According to DFT-HSE06, LiMgH$_{3}$ (R-3, rhombohedral) has a calculated band gap of 4.97 eV. According to DFT-r2SCAN, Na$_{2}$FeO$_{3}$ (P-1, triclinic) has a formation energy from the elements of -1.67 eV per atom. At the DFT-r2SCAN level, CrMnGaC (R3m, rhombohedral) shows a volume of 11.7 Å³/atom. According to DFT-PBE, ZrCoGa (P-62m) has a calculated density of 7.80 g cm⁻³, a cohesive energy per atom of 5.18 eV per atom and a density of states at the Fermi level of 0.69 per eV per atom. At the PBEsol+U+V (U and V by linear response) level, RbNaFe2O4 (P21) (element: Fe) shows a largest magnetic moment on any atom calculated with PBEsol+U+V of 3.57 μB. At the r2SCAN+U level, K$_{6}$Co$_{4}$O$_{11}$ (C2/m, monoclinic) shows a calculated band gap of 1.71 eV. Experimentally, NbAl3 (I4/mmm) has a density of 4.54 g/cm³. According to DFT-r2SCAN, L12 NbAl$_{3}$ has a calculated density of 4.60 g cm⁻³, an E$_{compound}$ − E$_{competing}$ phases of 166 meV/atom, a cohesive energy per atom of 4.62 eV per atom and a density of states at the Fermi level of 0.50 per eV per atom. At the DFT-PBE level, TbIrGe (Pnma, orthorhombic) shows a volume of 19.1 Å³/atom. According to DFT-r2SCAN, KSn (C2/c, monoclinic) has a magnetic moment per atom of 0.00 Bohr magnetons per atom. According to DFT-r2SCAN, Li$_{4}$Fe$_{5}$MoO$_{10}$ (P1, triclinic) has a magnetic moment per atom of 0.00 Bohr magnetons per atom. According to r2SCAN+rVV10, NbO$_{2}$Cl (Pnma, orthorhombic) has a shear modulus of 25 GPa and an elastic modulus of 61 GPa. According to DFT-r2SCAN, BaBiSb (P21/m) has a volume of 37.4 Å³/atom. According to DFT-r2SCAN, Ni$_{3}$CdN (Pm-3m, cubic) has a shear modulus of 74 GPa and an elastic modulus of 198 GPa. According to DFT-r2SCAN, Cs$_{2}$WO$_{4}$ (P-3m1, trigonal) has a volume of 24.0 Å³/atom. According to DFT-r2SCAN, cubic CsCdCl3 (Pm-3m) has a shear modulus of 17 GPa and an elastic modulus of 44 GPa. According to r2SCAN+U, AsF5MnSr3 (R3m, no. 160) has a formation energy from the elements of -3.34 eV per atom.